Within r2SCAN, Ni$_{2}$Pd$_{2}$Pt (R$\bar{3}$m) is found to have a bulk modulus B of 196 GPa.
Au$_{7}$Zn (I4/mmm) was studied in r2SCAN, where its mean atomic volume equals 17.1 A^3/atom.
Within r2SCAN+rVV10, BiAl3Te6 (P-31m) is found to have a ρ$_{calc}$ of 5.28 g/cm³, an E$_{compound}$ − E$_{competing}$ phases of 53 meV atom⁻¹ and an energy of cohesion of 3.29 eV/atom.
Within r2SCAN, the (001) surface of Li8Mg (I4/mmm) is found to have a γ$_{surf}$ of 0.50 J m-2.
Within r2SCAN, C$_{6}$NaSn$_{2}$Ta$_{7}$ (P$\bar{6}$m2) is found to have a net magnetization of 0.00 μB per atom.
Within r2SCAN+rVV10, Ga$_{2}$O$_{3}$ (R$\bar{3}$m) is found to have a ρ$_{calc}$ of 5.61 g/cm³, an E$_{compound}$ − E$_{competing}$ phases of 170 meV atom⁻¹ and an energy of cohesion of 4.90 eV/atom. Measurements on Ga2O3 (C2/m) find a cohesive energy of 4.94 eV per atom (heats of formation). Measurements on Ga2O3 (α, R-3c) find a density of 6.4 g/cm³.
CuMoO$_{4}$-III was studied in r2SCAN, where its net magnetization equals 0.00 μB per atom.
Zr6Al6C9Sb2 (R-3m) was studied in r2SCAN+rVV10, where its formation enthalpy equals -0.64 eV/atom.